Zn4La (Cmcm), element: Zn / r²SCAN / binding energy of the most weakly bound Zn atom 0.96 eV / extraction voltage of the most weakly bound Zn atom 0.48 V / effective volume of the most weakly bound Zn atom 20.3 Å³ / change in total magnetic moment of the cell on removing one Zn atom 0.00 Bohr magnetons